Computed values

| Crystal | Symmetry | System | Method | Remark | Result |
|---|---|---|---|---|---|
| *SiH₂ → *SiH + *H over Rh(111) | - | - | r2SCAN+rVV10//rev-vdW-DF2 | not checked against measurements; a bond is so stretched that an adsorbate may be little more than its pieces; the slab's lower magnetic state isn't used | reaction energy (each species adsorbed separately) -0.63 eV |
| A-La₂O₃ | - | nearest-neighbor V_O–V_O pair, charge +1, spin 1/2, on the O site with 6 La at a mean 2.73 Å and the O site with 4 La at a mean 2.39 Å, about Cs symmetry, nucleus: La with 6 O at 2.33 to 2.74 Å, 6.69 Å from the atom with the most spin | HSE06 | hardly checked against measurements for such a metal; the orbital term is left out, and may be large; the isotropic part lacks core polarization | isotropic ¹³⁹La hyperfine coupling a 82.1 MHz; axial ¹³⁹La hyperfine coupling b (A∥ = a + 2b) 14.6 MHz |
| near-interface dangling-bond defect on a Si atom bonded to three C atoms, in SiO₂ on the polar (0001)/(000-1) surfaces of 4H-SiC | - | 0.8 Å into the 4H-SiC from interface 1, the Si face, (0001), of 4H-SiC against SiO2, total charge 0, reaction: Si• + HCl → Si-Cl + H | r2SCAN + transition-state theory with a kT/h prefactor | one path at one site in one model; the released atom ends up bonded, not free; the reactants have a lower arrangement; not checked against measurements | log10 of the zero-point-corrected forward rate per second (at 125 °C) -2.4; log10 of the zero-point-corrected forward rate per second (at 400 °C) 4.1 |
| amorphous InGaZnO4 (cooled at 270 K/ps) | - | Ga atom (with a share of the trapped electrons; neighbours O at 1.86, 1.87 and 1.95 Å; nearest metal Zn at 2.64 Å; 1.52 Å from the defect) at an O vacancy (charge 0; the missing O was bonded to 1 In, 2 Ga and 1 Zn; nearest metals Ga at 1.5 Å, Zn at 1.7 Å, Ga at 2.4 Å, In at 2.5 Å and In at 3.5 Å) | r2SCAN | a learned potential made the glass | gain of s electrons in the atom's sphere (relative to the same atom without the defect) 0.10 |
| OH-terminated anatase TiO₂(001) (4.7 terminal OH nm⁻²) | - | N atom (in C11H24HfN3; bonded to 2 C and Hf; N-C 1.44 to 1.45 Å, N-Hf 2.01 Å) of reacted HfCp(NMe2)3 (turned into C11H24HfN3 (with H from the slab, on O)), coverage 0.78 per nm² | PBEsol ΔSCF on r2SCAN+rVV10 geometries | its lab check passed, but had no case like this; the real surface's full reconstruction is left out; other products may be lower | core-level N 1s binding energy (from the vacuum level of the adsorbate-free surface, calibrated to one measured line) 402.92 eV |
| initially bare Ni(111), after adsorbing 4.8 S per nm² | - | 0.62 nm² cell | rev-vdW-DF2//r2SCAN+rVV10 | its electronic state is in doubt; r2SCAN+rVV10 missed its lab check on level shifts | work function 5.49 eV; change in work function from the unmodified surface 0.14 eV |
| *CH₂N → *HCN + *H over Mo(111) | - | - | RPBE//rev-vdW-DF2 | - | activation barrier from the adsorbed reactant 0.61 eV |
| the (21-34) twin boundary in hcp Zr | - | - | r2SCAN | this method missed its lab check; may depend on the cell's size | grain boundary energy 0.66 J/m²; excess volume per area 0.06 Å |
| stack of monoclinic HfO2(001) between TiN(111) electrodes | - | interface 2 | HSE06 | one small model of the interface; this method failed its lab check on electron barriers | hole barrier from the Fermi level to the oxide's VBM 4.47 eV |
| wurtzite Al₀.₈₃Sc₀.₁₇N containing 33.3 at.% gallium relative to total cations | - | stress-free, one quasi-random Al24Ga16Sc8N48 cell, uniform polarization reversal through the layered hexagonal structure | r2SCAN+rVV10 | not checked against measurements | switching barrier 249.2 meV per formula unit; energy of the reversed state relative to the start, with the dopants left in place 1.9 meV per formula unit |
| adlayer of SiH₃ on the Si-terminated (10-12) surface of NbSi₂ | - | 1.53 nm² cell | RPBE//rev-vdW-DF2 | not checked against measurements | mean formation energy per adsorbate (0.7 per nm², against SiH4(g) and H2(g)) -0.41 eV; mean formation energy per adsorbate (2.6 per nm², against SiH4(g) and H2(g)) -0.42 eV; mean formation energy per adsorbate (3.9 per nm², against SiH4(g) and H2(g)) -0.34 eV; mean formation energy per adsorbate (5.2 per nm², against SiH4(g) and H2(g)) -0.29 eV; mean formation energy per adsorbate (6.5 per nm², against SiH4(g) and H2(g)) -0.12 eV; mean formation energy per adsorbate (7.8 per nm², against SiH4(g) and H2(g)) 0.04 eV |
| breaking of the Si-O bond in a cluster model of SiO₂, Si(OSiH₃)₂Cl-OSiH₃, on reaction with H₃PO₄ in the aqueous phase | - | 3 further explicit waters, etchant at 1 mol/L, associative path | PBE0-D3(BJ)/SMD//B3LYP-D4 | this method missed its lab check; the change with temperature is unreliable | log10 of the Eyring rate per bond in s⁻¹ (80 °C, 1 mol/L of etchant) 0.3; log10 of the Eyring rate per bond in s⁻¹ (160 °C, 1 mol/L of etchant) 0.3 |
| surface reaction SiFI* → SiF* + I* on the Si-terminated IrSi(011) surface (axes b < a < c) | - | - | optB88-vdW//rev-vdW-DF2 | not checked against measurements | reaction energy (each species adsorbed separately) 0.11 eV |
| aqueous Ga–N cleavage intermediate of GaCl₂(H₂O)-NH₂ (cluster model for GaN) with H₃PO₄ as the attacking reagent | - | 3 further explicit waters, etchant at 1 mol/L, a path on which the metal first binds the new group; at this point: with the bond whole and a new group other than water on the metal | B3LYP-D4/C-PCM | - | Ga-N distance (bond to the leaving group) 1.970 Å |
| amorphous In-Ga-Zn oxide (In:Ga:Zn = 2:1:2) | - | Ga atom (bonded to 4 O at 1.81 to 1.95 Å), defect-free, quenched sample 4 | r2SCAN with semicore states | such values missed their lab check; a learned potential made the glass | quadrupole coupling C_Q of ⁷¹Ga 23.0 MHz |
| monoclinic Ga₂O₃ | - | Co_Ga, charge -1, spin 3/2, on the Ga site with 6 O at a mean 2.00 Å, about Cs symmetry, nucleus: O with 2 Ga at 1.81 Å and 1 Co at 2.00 Å, 2.0 Å from the atom with the most spin | HSE06 | - | principal ¹⁷O hyperfine value (smallest in size) -14.3 MHz; principal ¹⁷O hyperfine value (middle in size) -17.5 MHz; principal ¹⁷O hyperfine value (largest in size) -21.0 MHz; core-polarization part of the isotropic ¹⁷O hyperfine coupling 1.52 MHz |
| alpha-Al₂O₃ | - | V_O-mediated S_O diffusion, path: the lowest for long-range travel, charge +2 | HSE06 | a rival form or path lies close; not checked against measurements | lowest principal value of the saddle's elastic dipole less the ground state's orientation average (positive if it expands the crystal) -4.9 eV; middle principal value of the saddle's elastic dipole less the ground state's orientation average (positive if it expands the crystal) 11.4 eV; highest principal value of the saddle's elastic dipole less the ground state's orientation average (positive if it expands the crystal) 13.9 eV |
| the aqueous cleavage of the Hf-O bond of Hf(OH)3-OZr(OH)3 (a cluster model of doped or mixed HfO2) by H3PO4 | - | 3 further explicit waters, etchant at 1 mol/L, a path on which the metal first binds the new group | LC-ωPBE-D3(BJ)/SMD//B3LYP-D4 | this method missed its lab check; includes the metal's uptake of water; the metal may hold too few waters; forms with a further bridge, which can be much lower, were left out | Gibbs energy of the reactant complex relative to the separated reactants (25 °C) -64.9 kJ/mol; Gibbs energy of the first transition state relative to the separated reactants (Hf-O forms, 25 °C) -60.1 kJ/mol; Gibbs energy of the first intermediate relative to the separated reactants (with the bond whole and a new group other than water on the metal, 25 °C) -124.4 kJ/mol; Gibbs energy of the second transition state relative to the separated reactants (H transfer, 25 °C) -101.9 kJ/mol; Gibbs energy of the second intermediate relative to the separated reactants (with the bond whole and a new group other than water on the metal, 25 °C) -129.8 kJ/mol; Gibbs energy of the third transition state relative to the separated reactants (Hf-O forms, 25 °C) -119.9 kJ/mol |
| Si₀.₅Ge₀.₅(100)(2×1) surface with one hydrogen atom bonded to each end of every dimer | - | F atom (in F4S, which has no bond to the surface; bonded to S; F-S 1.69 Å; one of 2 alike) of reacted SF6 (split into F4S (with no bond to the surface) and 2 × F (on Si)), coverage 0.82 per nm² | PBEsol ΔSCF on r2SCAN+rVV10 geometries | not checked against measurements; one random arrangement of the alloy; other products may be lower; less sure, as electrons probably drifted into a level that the hole pulls down | core-level F 1s binding-energy shift (relative to F bonded to S in gaseous SF6) -4.24 eV |
| gas-phase dissociative ionization e⁻ + V(NMe2)3 → V(NMe2)2⁺ + NMe2 + 2 e⁻ | - | - | PBE0-D3(BJ)//ωB97X-D3(BJ) | not checked against measurements | thermochemical threshold energy at 0 K 8.97 eV |
| gaseous MoH2Cl2 | - | name: dichlorodihydridomolybdenum | PBE0-D3(BJ)//ωB97X-D3(BJ) | not checked against measurements; a ground state's spin is unsure | adiabatic ionization energy (the cation is rearranged) 8.67 eV |
| amorphous indium gallium zinc oxide with an atomic ratio of In:Ga:Zn = 3:1:2 | - | O atom (bonded to 1 In and 3 Zn; 2.92 Å from the defect) at interstitial H (charge +1; as a hydroxyl; nearest metals Zn at 2.3 Å, Zn at 2.5 Å, Zn at 2.5 Å, In at 2.6 Å and In at 2.7 Å) | r2SCAN | not checked against measurements; a learned potential made the glass; without the cell's charged background, about 0.2 eV higher per unit of positive charge; with the core hole its sign may differ | initial-state O 1s binding-energy shift (relative to its element's mean in the defect-free film) 0.03 eV; initial-state O 1s binding-energy shift (relative to the same atom without the defect) 0.04 eV |
| Si–Si bond rupture in aqueous medium with H₃PO₄ as the etching species (silicon represented by the cluster Si(OH)₃–SiH₃) | - | 3 further explicit waters, etchant at 1 mol/L, associative path | ωB97M-V/SMD//B3LYP-D4 | this method missed its lab check | Gibbs energy barrier at 25 °C (largest rise from the reactants or any minimum reached first) 97.9 kJ/mol; log10 of the Eyring rate per bond in s⁻¹ (25 °C, 1 mol/L of etchant) -4.4; log10 of the second-order Eyring rate constant per bond in L mol⁻¹ s⁻¹ (25 °C, dilute limit) -4.4 |
| rutile GeO₂ | P4₂/mnm | Hᵢ, charge +1, Cs symmetry, local vibrational mode: the 2nd highest of 4, a bend or wag of H across its bond to O | RPBE at r2SCAN's lattice | - | harmonic wavenumber 1257 cm-1 |